Computed values

* Fe7Pt3PdNi3 (space group P4mm): PBEsol+SOC density of states within about 0.4 eV of the Fermi level 0.861 states/eV per atom, largest spin moment on one atom 2.802 μB, largest orbital moment on one atom, in size 0.063 μB
* ordered Ba₀.₅Sr₀.₅Co₂P₄ (space group P4/mmm): TM density of states within about 0.4 eV of the Fermi level 0.576 states/eV per atom